{"formula": "nitrided SiO2 on Si(110)", "case": "Si dangling bond (backed by three Si, a centre of the Pb family) near the interface, 0.8 Å into the Si from interface 1", "xc": "HSE06", "remark": "one site in one model; this method failed its lab check", "charge transition level above the Si VBM for 0 → -1, at the fixed geometry of the initial charge state [eV]": 1.30, "Franck-Condon shift in the final state of the 0 → -1 charge transition [eV]": 0.34, "charge transition level above the Si VBM for -1 → 0, at the fixed geometry of the initial charge state [eV]": 0.54, "Franck-Condon shift in the final state of the -1 → 0 charge transition [eV]": 0.42, "total mass-weighted displacement, 0/-1 [amu^½ Å]": 2.9}